First-principles data

Compound  System  Theory  Density of states within about 0.2 eV of the Fermi level [states/eV per atom]  Mean Fermi velocity [10⁵ m/s]  Energy relative to the unstrained cell [meV/atom]  Uniaxial stress, positive in tension [GPa]
B2 HfRu  -1.5% uniaxial deformation along [111]  BLYP  0.276  6.099  2.366  -2.800